LDA predicts that NbCu₂ [I4/mmm, #139] (constrained to the MoCu₂ lattice) has an average DOS within approximately ±0.2 eV of the Fermi level of 0.611 states/eV per atom and an avg. Fermi velocity vF of 6.115 10⁵ m/s.

HSE06 predicts that 1T-chromium ditelluride has an average DOS within approximately ±0.2 eV of the Fermi level of 0.344 states/eV per atom, a spin polarisation in the vicinity of the Fermi level of 13.13 % and a maximum atom-resolved spin moment of 3.247 μ_B.

SCAN predicts that Ir₃Pt₂Al₅ [P4/mmm, #123] (-2% (001) biaxial strain) has an average DOS within approximately ±0.2 eV of the Fermi level of 0.252 states/eV per atom.

TASK predicts that MoGaO2 [R-3m] has an average DOS within approximately ±0.2 eV of the Fermi level of 0.288 states/eV per atom and an avg. Fermi velocity vF of 6.720 10⁵ m/s.

TM predicts that Ti3MoAl2 [P4/mmm] (at 2 GPa) has an average DOS within approximately ±0.2 eV of the Fermi level of 0.659 states/eV per atom.

rev-vdW-DF2 predicts that VCu [Pm3̄m, #221] has an average DOS within approximately ±0.2 eV of the Fermi level of 1.049 states/eV per atom and an avg. Fermi velocity vF of 2.206 10⁵ m/s.

LDA predicts that Au2CuIn4 [C2/m] (at 1 GPa) has an average DOS within approximately ±0.2 eV of the Fermi level of 0.368 states/eV per atom.

rSCAN gives Ag₃Au₃O₄ [R3̄m, #166] an average DOS within approximately ±0.2 eV of the Fermi level of 0.699 states/eV per atom.

r2SCAN gives Hf₂NbMn₃ [R3̄m, #166] an average DOS within approximately ±0.2 eV of the Fermi level of 0.643 states/eV per atom, a spin polarisation in the vicinity of the Fermi level of -19.35 %, a Hill-averaged shear modulus GH of 70.89 GPa, a VRH Young's modulus of 177.9 GPa, an elastic stiffness c11 of 242.8 GPa and an elastic stiffness c12 of 59.74 GPa.

r2SCAN predicts that Hf2VIn [P4/mmm] (+1% biaxial strain in the (001) plane, other dimensions held) has an average DOS within approximately ±0.2 eV of the Fermi level of 1.003 states/eV per atom, an avg. Fermi velocity vF of 2.957 10⁵ m/s, a total energy per atom referenced to zero strain of 3.214 meV/atom and an average in-plane stress (tensile positive) of 2.608 GPa.

optB88-vdW predicts that Mn₂Fe₅In [I4/mmm, #139] has an average DOS within approximately ±0.2 eV of the Fermi level of 1.304 states/eV per atom, a spin polarisation in the vicinity of the Fermi level of 16.17 % and a maximum atom-resolved spin moment of 2.472 μ_B.

r2SCAN gives W4Mo3 [I4/mmm] (+2% uniaxial strain along [110], other dimensions held) (remark: doubtful) an average DOS within approximately ±0.2 eV of the Fermi level of 0.447 states/eV per atom.